With r2SCAN, we obtain for MoSi2 in No. 139 (C11b-type, stress-relaxed [001] tensile test, constant hydrostatic P = 4 GPa, stress and strain referenced to the unstretched crystal at P) (remark: past the first instability in r2SCAN) a separation of the molybdenum–silicon neighbours most extended by the load at 12.5% applied tensile strain of 2.979 angstrom, a separation of the molybdenum–silicon neighbours most extended by the load at 15% applied tensile strain of 3.062 angstrom, a separation of the molybdenum–silicon neighbours most extended by the load at 17.5% applied tensile strain of 3.150 angstrom, a separation of the molybdenum–silicon neighbours most extended by the load at 20% applied tensile strain of 3.240 angstrom and a separation of the molybdenum–silicon neighbours most extended by the load at 22.5% applied tensile strain of 3.335 angstrom.